According to r²SCAN, SrAg2GeS3Se (space group P2) has a hole mass (harmonic mean over directions) of 0.423 m_e and an energy relative to the P1 order of 1.277 meV/atom. According to AK13, CsNa₂NbSe₄ (space group I4̄2m, no. 121) has a hole mass (harmonic mean over directions) of 1.947 m_e. At the PBEsol+U level, spinel Ga₂O₄Zn (under uniaxial strain of +0.8% in the [001] direction) (remark: doubtful) shows a hole mass (harmonic mean over directions) of 1.703 m_e. At the PBEsol level, MoO₁₈Pb₆W₃ (space group R3, no. 146) shows a hole mass (harmonic mean over directions) of 1.606 m_e. According to PBEsol, BaSrH2Br4 (space group P1) (P1 order with 67% unlike pairs) has a hole mass (harmonic mean over directions) of 3.381 m_e and an energy relative to the Pm order of 1.451 meV/atom. According to HSE12, C₆H₃F₃ (space group C2/c, no. 15) (under 3 GPa) (remark: doubtful) has a hole mass (harmonic mean over directions) of 4.583 m_e. According to r²SCAN, Ni₂PdPtSi₄Ti₄ (space group Pm, no. 6) (at the lattice parameters of Hf₄PdPtNi₂Si₄) has a hole mass (harmonic mean over directions) of 1.079 m_e. At the r2SCAN+D3(BJ)-ATM level, C₆H₄Br₂O₂Se (space group Pc, no. 7) (under 1.5 GPa) (remark: doubtful) shows a hole mass (harmonic mean over directions) of 3.902 m_e. At the PBEsol level, As₂B₄NP (space group P4̄m2, no. 115) (remark: doubtful: the gap is so narrow that the bands may be inverted) shows a hole mass (harmonic mean over directions) of 0.274 m_e. According to rev-vdW-DF2, dolomite C₂CaMgO₆ (space group R3̄, no. 148) (remark: doubtful) has a hole mass (harmonic mean over directions) of 3.809 m_e. According to r2SCAN+D3(BJ), C₃H₆N₁₀O₃ (space group P1, no. 1) has a hole mass (harmonic mean over directions) of 1.895 m_e. At the r2SCAN+D3(BJ) level, CO₂ (space group Pbcn, no. 60) (under 4.5 GPa) (remark: doubtful) shows a hole mass (harmonic mean over directions) of 2.171 m_e. At the HLE17 level, C₂Mg (space group P4₂/mnm, no. 136) shows a hole mass (harmonic mean over directions) of 2.656 m_e. According to PBEsol, Al₄Se₃Te₃ (space group Cm, no. 8) has a hole mass (harmonic mean over directions) of 0.490 m_e. At the LDA level, KNaRbSb (space group P6₃mc, no. 186) shows a hole mass (harmonic mean over directions) of 0.683 m_e. Experiment gives unstrained CSi (α, P63mc) a hole mass of 1 m_e (weighted average). According to GFN1-xTB (tight binding), CSi (space group P3m1, no. 156) (under +0.75% shear between [112̄0] and [0001]) has a hole mass (harmonic mean over directions) of 0.939 m_e, an energy relative to the unstrained cell of 0.230 meV/atom and a shear stress of 0.865 GPa. At the rVV10 level, C₆Cl₂N₂S₄ (space group P2₁/c, no. 14) ((001) plane strained biaxially by +2.4%) (remark: doubtful) shows a hole mass (harmonic mean over directions) of 3.619 m_e. According to HSE06+D3, H3PO4 (space group Cm) (at 2 GPa) (remark: doubtful) has a hole mass (harmonic mean over directions) of 3.035 m_e. According to PBEsol, Al₂As₃In (space group Imm2, no. 44) (under uniaxial strain of +2% in the [001] direction) has a hole mass (harmonic mean over directions) of 0.161 m_e, an energy relative to the unstrained cell of 1.941 meV/atom and a uniaxial stress, positive in tension of 1.303 GPa. According to WC, Ca₆HfS₈ (space group Fm3̄m, no. 225) (under uniaxial strain of +1.5% in the [111] direction) has a hole mass (harmonic mean over directions) of 0.627 m_e. According to AM05, CdCoCsH₆ (space group P312, no. 149) (under 9 GPa) (remark: doubtful) has a hole mass (harmonic mean over directions) of 7.402 m_e. At the r2SCAN+D3(BJ) level, C₂H₆Hg₂O₆Te₂ (space group C2/c, no. 15) (under 6 GPa) shows a hole mass (harmonic mean over directions) of 1.219 m_e. At the MS0 level, NaScW2O8 (space group P-3m1) (remark: doubtful) shows a hole mass (harmonic mean over directions) of 3.566 m_e. According to LDA, C28H12F4N4O2S2 (space group P-1) (at 2 GPa) (remark: doubtful: the gap is so narrow that the bands may be inverted) has a hole mass (harmonic mean over directions) of 0.937 m_e. According to LDA, Ba2Zn2PSbO (space group Cm) has a hole mass (harmonic mean over directions) of 0.232 m_e. At the r²SCAN level, CdO₂Sr₂Te₂Zn (space group P3m1, no. 156) shows a hole mass (harmonic mean over directions) of 0.376 m_e, a shear modulus (Hill average) of 24.37 GPa, a Young's modulus (Hill average) of 62.81 GPa, an elastic constant C11 of 91.05 GPa and an elastic constant C12 of 41.04 GPa. At the vdW-DF2 level, 1T-HfSe₂ (space group P3̄m1, no. 164) (uniaxial strain ∥ [0001]: +3%, transverse dimensions constant) shows a hole mass (harmonic mean over directions) of 0.284 m_e, an energy relative to the unstrained cell of 1.876 meV/atom and a uniaxial stress, positive in tension of 0.687 GPa. As measured, unstrained TiO2 (anatase, I41/amd) has a hole mass of 0.8 m_e. At the PBEsol level, brookite TiO2 (space group Pbca) (+5.4% shear strain between [001] and [100]) shows a hole mass (harmonic mean over directions) of 1.493 m_e, an energy relative to the unstrained cell of 10.12 meV/atom and a shear stress of 5.604 GPa. According to GAM, CdSe₃TeZn₃ (space group Ima2, no. 46) has a hole mass (harmonic mean over directions) of 0.207 m_e and an energy relative to the R3m order of 2.799 meV/atom. At the TASK level, AuCClSe (space group Cmcm, no. 63) ((010) plane strained biaxially by -0.5%) shows a hole mass (harmonic mean over directions) of 1.299 m_e. According to r²SCAN, Al₇As₂PSb₄ (space group R3m, no. 160) has a hole mass (harmonic mean over directions) of 0.287 m_e. At the rVV10 level, CF₄ phase II (under 2 GPa) (remark: doubtful) shows a hole mass (harmonic mean over directions) of 6.210 m_e.